Ce₂SeF₄ [#166], chlorine dopant on a fluorine site (ClF) (6-fold site), x_Cl = 25% | LDA+U | total spin moment per cell: 2 μ_B | highest spin magnetic moment among all atomic sites: 0.988 μ_B
AgCd2InS4 [I-42m], Ti substituting for In, 1 in 5 | DFT (LDA) (remark: doubtful: the moment doesn't fit the electron count, so bands are partly filled on this k-mesh) | total spin moment per cell: 0.750 μ_B | highest spin magnetic moment among all atomic sites: 0.760 μ_B
ordered Ga₀.₅Al₀.₅As₀.₈₇₅Sb₀.₁₂₅ [#8], neutral aluminum vacancy (VAl) (site 4 of 4), 32-site supercell | DFT (LDA) (remark: doubtful) | total spin moment per cell: 0.222 μ_B | highest spin magnetic moment among all atomic sites: 0.043 μ_B
orthorhombic CaGeO₃ perovskite, phosphorus dopant on an oxygen site (PO) (4-fold site), 1-in-24 replacement | WC | total spin moment per cell: 1 μ_B | highest spin magnetic moment among all atomic sites: 0.634 μ_B